Calculated properties

orthorhombic CaEuCl4 [Cmmm, #65]
functional: r²SCAN+rVV10 shifted to the HSE06 gap
onset of direct absorption at 1 per μm: 3.62 eV
theoretical onset above band gap: 0.04 eV
onset of direct absorption at 10 per μm: 4.38 eV
direct absorption at 589 nm: 0.00 per μm
efficiency of an ideal solar cell 0.5 μm thick by direct absorption: 0.8 %

triclinic C10H10Cl2N6O [P-1, #2]
functional: r²SCAN+rVV10
electron density of states mass: 8.7 m_e
effective density of conduction states at 300 K: 6.4e+20 per cm³
distance to the next conduction band: 0.00 eV
hole mass: 27 m_e
hole density of states mass: 11 m_e
effective density of valence states at 300 K: 8.7e+20 per cm³

Y(NH3)(BH4)3 [Cmc21]
functional: r²SCAN+rVV10
electrons per atom (filled shells, N 2p): 4.3
band centre from the valence band top (filled shells, N 2p): -4.02 eV
electrons per atom (filled shells, H 1s): 0.9
band centre from the valence band top (filled shells, H 1s): -2.79 eV
electrons per atom (filled shells, Y 4d): 1.5
band centre from the valence band top (filled shells, Y 4d): -2.30 eV

triclinic Fe3(SO4)2(OH)5·2H2O [P1, #1]
functional: r²SCAN+U+rVV10
mean Bader basin volume (Fe): 7.6 Å³
mean Bader basin volume (H): 1.7 Å³
mean Bader basin volume (S): 3.5 Å³
mean Bader basin volume (O): 14.5 Å³

trigonal KCaCrF6 [P-31c, #163]
functional: HSE06
theoretical band gap: 6.07 eV

HfRuRhIn [F-43m]
functional: r2SCAN
elastic constant (C11): 325 GPa
elastic constant (C12): 136 GPa
elastic constant (C44): 110 GPa

monoclinic C2H6SeSCl2 [P2_1, #4]
functional: r²SCAN+rVV10 shifted to the HSE06 gap
onset of direct absorption at 1 per μm: 3.88 eV
theoretical onset above band gap: 0.08 eV
onset of direct absorption at 10 per μm: 3.92 eV
direct absorption at 589 nm: 0.00 per μm
efficiency of an ideal solar cell 0.5 μm thick by direct absorption: 0.1 %

monoclinic LiZn2Mn3O8 [C2/m, #12]
functional: r²SCAN+U
volume: 10.0 Å³ per atom

Ba4Pt3Ge [Pmm2]
functional: r2SCAN
mean Bader charge (Ba): 1.21 e
mean Bader charge (Pt): -1.34 e
mean Bader charge (Ge): -0.81 e

rhombohedral Ag3NpBr8 [R-3m, #166]
functional: r²SCAN+rVV10
formation energy: -0.90 eV per atom

Y2Al2Ge2C [I4/mmm]
functional: r2SCAN
field gradient Vzz (Ge): 3.27 ×10²¹ V/m²
field gradient's asymmetry (Ge): 0.00
quadrupole coupling size (Ge): 15.5 MHz
highest NQR line (Ge): 2.58 MHz
field gradient Vzz (C): -2.13 ×10²¹ V/m²
field gradient's asymmetry (C): 0.00

monoclinic Ni2IrTe6 [C2/m, #12]
functional: r²SCAN+rVV10
bulk modulus: 55 GPa